First-principles data

rev-vdW-DF2 run on adsorbed Co(CH3C(O)CHC(CH2)O) fragment on the Si-terminated (111) facet of CoSi2 finished: shortest Co–Si bond length between adsorbate and surface = 2.27 Å, shortest bond from adsorbate Co to surface Co = 2.54 Å, shortest C–Si bond length between adsorbate and surface = 1.98 Å, shortest O–Si bond length between adsorbate and surface = 1.77 Å, shortest O–Co bond length between adsorbate and surface = 2.21 Å, r_max(C–C), adsorbate-internal bonds = 1.51 Å